Calculated properties

| compound | case | method | remark | result |
|---|---|---|---|---|
| decomposition of surface-bound Al(CH3)Cl2 to surface-bound Al(CH3)Cl and chlorine adatom on Ni(111) | - | harmonic transition-state theory on rev-vdW-DF2 | this method missed its lab check on barriers; a bond is so stretched that an adsorbate may be little more than its pieces | log10 of the forward rate constant in s⁻¹ (200 °C) 12.3; log10 of the forward rate constant in s⁻¹ (300 °C) 12.3; log10 of the forward rate constant in s⁻¹ (400 °C) 12.4 |
| gas-phase dissociative electron attachment e⁻ + ZnH(hmds) → ZnH + hmds⁻ | hmds: bis(trimethylsilyl)amido | ωB97M-V//ωB97X-D3(BJ) | not checked against measurements | thermochemical threshold energy at 0 K 1.43 eV |
| gas-phase reaction CoCl2 → CoCl + Cl | - | a collision-limit estimate on CCSD(T)//PBE0-D3(BJ) | not checked against measurements; a large T1 diagnostic | log10 of an upper bound on the high-pressure rate constant in s⁻¹ (200 °C) -30.8; log10 of an upper bound on the high-pressure rate constant in s⁻¹ (300 °C) -22.6; log10 of an upper bound on the high-pressure rate constant in s⁻¹ (400 °C) -16.8 |
| α-aluminum(III) oxide | Mg_Al–H_i, spin-1/2 center with charge +1 and roughly C1 symmetry | PBEsol on HSE06 geometries | this charge is never the stable one | net spin on all the Al atoms -0.01 electrons; net spin on all the H atoms 0.00 electrons; net spin on all the Mg atoms 0.00 electrons; net spin on all the O atoms 1.01 electrons |
| germanium | point defect I_Ge | r²SCAN | - | Bader charge of the I atom (defect charge +2) -0.21 e; Bader charge of the I atom (defect charge +1) -0.20 e; Bader charge of the I atom (defect charge 0) -0.24 e |
| bare TiSi2 (001) substrate (C54 phase) | F atom (bonded to W; F-W 1.90 Å) of intact adsorbed WF6, 0.64 nm⁻² coverage | r²SCAN on r²SCAN+rVV10 geometries | the thin slab distorts; the surface is metastable, as it has a lower form; at best metastable, as a reacted form is lower | Bader charge of F (ground state) -0.63 e; Bader charge of F (with the core hole, counting its charge) 0.02 e; adsorbate's gain of Bader electrons with the core hole (which overstates the charge transfer) 0.84 |
| one Pd atom on a free-standing octahedral (1T) ZrS2 monolayer missing one S atom from its upper face | - | HSE06+rVV10 on r²SCAN+rVV10 geometries | the same calculation in r2SCAN+rVV10 missed its lab check | binding energy (at its deepest site, against the free atom, positive if bound) 4.28 eV; energy relative to the free atom (at the transition state for passing through) -2.29 eV; energy relative to an adatom on the pristine sheet (at its deepest site) -0.78 eV; energy relative to an adatom on the pristine sheet (at the transition state for passing through) 1.22 eV |
| bare Cu(111) | reaction AlH3(NMe3) → AlH3* + NMe3* (AlH3(NMe3) = trihydrido(trimethylamine)aluminium), 0.88 nm² cell, gas at 10 Pa | transition-state theory on r²SCAN+rVV10 | this method missed its lab check on sticking probabilities; the product can fall back, so it assumes a further step that takes 1 s; the saddle may be that of another motion; with estimated vibrations | log10 of the net rate per site in s⁻¹, ignoring competing reactions (150 °C) -2.4; log10 of the net rate per site in s⁻¹, ignoring competing reactions (250 °C) -2.0; log10 of the net rate per site in s⁻¹, ignoring competing reactions (350 °C) -1.7; log10 of the net rate per site in s⁻¹, ignoring competing reactions (450 °C) -1.7 |
| gas-phase ion-pair formation e⁻ + Hf(EtCp)(NMe2)2 → Hf(NMe2)2⁺ + EtCp⁻ + e⁻ | - | B2GP-PLYP-D3(BJ)//ωB97X-D3(BJ) | not checked against measurements | thermochemical threshold energy at 0 K 8.32 eV |
| a Si vacancy near the interface of SiO2 on Si(001) (model 3) | 4.8 Å into the Si from interface 2, at a site bonded to 4 Si | HSE | one site in one model | net spin moment (charge state 0) 0.00 μB; shortest distance across the vacancy, Si-Si (charge state 0) 2.68 Å |
| GaMe3 adsorbed on fluorinated bixbyite Y2O3(111), with 3.1 bridging F per nm² | molecular adsorption, coverage 0.52 nm⁻² | RPBE-D3//r²SCAN+rVV10 | not checked against measurements | adsorption energy (negative if bound) -1.35 eV |
| decomposition of surface-bound CH2CHCCH2 to surface-bound CH2CHCCH and hydrogen adatom on Ir(211) | - | harmonic transition-state theory on rev-vdW-DF2 | this method missed its lab check on barriers | log10 of the forward rate constant in s⁻¹ (200 °C) 8.9; log10 of the forward rate constant in s⁻¹ (300 °C) 9.6; log10 of the forward rate constant in s⁻¹ (400 °C) 10.1; log10 of the backward rate constant in s⁻¹ (300 °C, per site at unit coverages) 4.2 |